First-principles data

Crystal  Space group  Theory  Result
VRu5Ga4  P4/mmm, no. 123  r²SCAN  reflectance (λ = 450 nm) 53 %; reflectance (λ = 550 nm) 50 %; reflectance (λ = 633 nm) 49 %; reflectance (λ = 650 nm) 50 %
CeEuCuTeSe2  Cmcm, no. 63  r2SCAN+rVV10  atomic volume 27.6 Å³/atom
CaPd6Sn6  Immm  r²SCAN  avg. Bader charge (Ca) 1.36 e; avg. Bader charge (Pd) -0.52 e; avg. Bader charge (Sn) 0.30 e
Y2SnS4  Fd-3m, no. 227  r2SCAN+rVV10  rate of change of the band gap with pressure -99.8 meV/GPa; calculated dE_g/d ln V 5.85 eV; calculated volume deformation potential of the minimum direct band gap 4.10 eV; incompressibility K 58.6 GPa